1. MoReS$_{2}$Se$_{2}$, nanosheet, uniaxially strained in-plane by +3%, normal to a shortest lattice vector: DFT-PBEsol (remark: doubtful) electron work function 4.79 eV
2. Fe2AsCl, sheet, -1.6% uniaxial strain along a shortest lattice vector: DFT-PBE (remark: doubtful) electron work function 5.10 eV
3. ordered Ta$_{0.5}$Nb$_{0.5}$S$_{2}$, nanosheet: rSCAN electron work function 6.21 eV
4. S$_{6}$SnTiV, nanosheet, in-plane strain: +2%, biaxial: DFT-PBEsol electron work function 5.90 eV
5. MoSnTe$_{4}$, nanosheet: HSE03 (remark: doubtful: this k-mesh is coarse for a metal) electron work function 4.49 eV
6. ReSeTe, nanosheet: DFT-PBEsol (remark: doubtful) electron work function 4.09 eV
7. Se$_{4}$SnZr, nanosheet, lattice fixed to that of ZrSnS$_{4}$: DFT-HSE06 (remark: doubtful: this k-mesh is coarse for a metal) electron work function 5.83 eV
8. HfS$_{2}$Se$_{2}$Sn, nanosheet, in-plane strain: -1.5%, biaxial: DFT (LDA) electron work function 6.03 eV
9. ClOTi, nanosheet, in-plane strain: -2.4%, biaxial: DFT-PBEsol electron work function 5.12 eV
10. MoO$_{6}$Te, nanosheet: DFT-HSE06 (remark: doubtful: this k-mesh is coarse for a metal) electron work function 9.11 eV
11. S$_{2}$V, nanosheet, lattice fixed to that of WS$_{2}$: DFT (LDA) (remark: doubtful) electron work function 6.25 eV
12. TiReS₄, ultrathin sheet: DFT-PBEsol electron work function 5.81 eV